We ran r2SCAN ΔSCF on r2SCAN+rVV10 geometries on a C atom (bonded to 3 H and C; C-C 1.52 Å) of intact adsorbed GaEt3 on hydroxylated monoclinic ZrO2(-111), with 4.5 bridging OH per nm² (coverage 0.75 per nm²) (remark: not checked against measurements; a bond of the surface opens) and found that its core-level C 1s binding-energy shift (relative to C bonded to 3 H and C in gaseous GaEt3) is -0.94 eV, its initial-state part of the C 1s shift (relative to C bonded to 3 H and C in gaseous GaEt3) is 0.23 eV and its final-state (screening) part of the C 1s shift (relative to C bonded to 3 H and C in gaseous GaEt3) is -1.17 eV.
When diffusion of the interstitial Cu along the Σ7 (321)[-111] symmetric tilt grain boundary in rock-salt TiN is calculated with DFT-PBEsol (remark: not checked against measurements), the migration barrier (along [-111]) is 2.79 eV.
When K on Zr's site in HfZrO4 in Cmmm is calculated with DD-RSH-CAM, the transition level above valence band (+1/0) is 1.76 eV, the transition level below conduction band (+1/0) is 4.76 eV, the transition level above valence band (0/-2) is 1.82 eV, the transition level below conduction band (0/-2) is 4.70 eV, the transition level above valence band (-2/-3) is 1.88 eV and the transition level below conduction band (-2/-3) is 4.64 eV.
When the third transition state in the aqueous cleavage of the Al-P bond of AlCl2(H2O)-PH2 (a cluster model of AlP) by H3PO4 (3 further explicit waters, etchant at 1 mol/L, a path on which the metal first binds the new group; at this point: H transfer) is calculated with B3LYP-D4/C-PCM, the Al-P distance (bond to the leaving group) is 2.557 Å and the magnitude of the imaginary frequency is 578 cm-1.
When Ni(CH3N(CH3)CH2C(CH3)O)(dmap) adsorbed on Al/Ni-terminated NiAl(110) precovered with 4.9 Al(CH3) per nm² (1.64 nm² cell, dmap: 1-dimethylamino-2-propoxide) is calculated with RPBE//rev-vdW-DF2 (remark: the same calculation in rev-vdW-DF2 missed its lab check on clean surfaces; close to its periodic image, so may depend on the cell's size), the formation energy (against Ni(s), CH4(g), H2O(g), NH3(g) and H2(g)) is 16.50 eV and the change in adsorption energy from the clean surface (positive if weaker) is 3.89 eV.
We ran HSE06 ΔSCF on r2SCAN+rVV10 geometries on a C atom (bonded to O, and to Hf of the surface) of intact adsorbed CO on clean m-HfO2(-111) (0.76 nm⁻² coverage) (remark: not checked against measurements; less sure, as electrons probably drifted into a level that the hole pulls down) and found that its core-level C 1s binding-energy shift (relative to C bonded to O in gaseous CO) is -1.78 eV.
When gas-phase protolytic ligand exchange between TaI5 and HN(CH3)2 forming Ta(N(CH3)2)I4 and HI is calculated with r2SCAN-D4//ωB97X-D3(BJ) (remark: the same calculation in ωB97M-V missed its lab check on activation energies; part of the path wasn't followed, so the barrier may be higher), the transition-state enthalpy at 298 K (relative to the separated reactants, singlet path, step 2 of 2) is -1.2 kJ/mol.
When the reaction Rh(C2H4)2(Cp)* → Rh(C2H4)2* + (Cp)* on Rh(100) is calculated with optB88-vdW//rev-vdW-DF2 (remark: the same calculation in rev-vdW-DF2 missed its lab check; the barrier may be too low, as DFT didn't follow the whole path), the energy of the transition state relative to the gas-phase reactant is -3.13 eV.
We ran DFT-r2SCAN on MgAl2O4 in Fd-3m (spinel, [111] tension, all other stress components relaxed) and found that its shortest Mg-O distance (among the unstrained crystal's neighbours, at the highest stress) is 1.94 Å, its longest Mg-O distance (among the unstrained crystal's neighbours, at the highest stress) is 2.48 Å, its shortest Al-O distance (among the unstrained crystal's neighbours, at the highest stress) is 1.88 Å and its longest Al-O distance (among the unstrained crystal's neighbours, at the highest stress) is 2.05 Å.
We ran CCSD(T) with measured sublimation enthalpies and rev-vdW-DF2's formation energy of the solid on the reaction 3 Al(CH3)3(g) + 1/2 [ScCl3]2(g) → Al3Sc(s) + 3 C2H6(g) + 3 CH3Cl(g) and found that its reaction enthalpy at 298 K is 2.93 eV.
We ran DFT-r2SCAN on Cu diffusion via vacancies in Mo3Si in Pm-3n (at a Mo lattice site with a paired Mo vacancy, rich limits bounded by the pure elements or by spontaneously forming vacancies, no competing compounds included) (remark: this method missed its lab check; an upper bound; diffusion in real samples may be far faster) and found that its activation energy of diffusion with equilibrium vacancies (Mo-rich) is 3.96 eV and its activation energy of diffusion with equilibrium vacancies (Si-rich) is 3.52 eV.
We ran PBE0-D3(BJ)//ωB97X-D3(BJ) on gaseous CoHBr(CO)2(NO) (remark: spin-contaminated) and found that its energy of the triplet relative to the singlet is 43.5 kJ/mol.